HSE06 ΔSCF on r2SCAN+rVV10 geometries gives a Si atom (in C6H14NSi; bonded to 2 H and N, and to N of the surface) of reacted SiH3(NiPr2) (split into C6H14NSi (on N and Si), H (on Si) and 2 × H (on N)) on beta-Si₃N₄ (0001) (clean surface) (adsorbate coverage of 0.67 per nm²) (remark: its lab check passed, but had no case like this; the surface is metastable, as it has a lower form; other products may be lower) a core-level Si 2p3/2 binding energy (from the vacuum level of the adsorbate-free surface, calibrated to one measured line) of 106.52 eV and a core-level Si 2p3/2 binding-energy shift (relative to the substrate's own line) of -0.29 eV.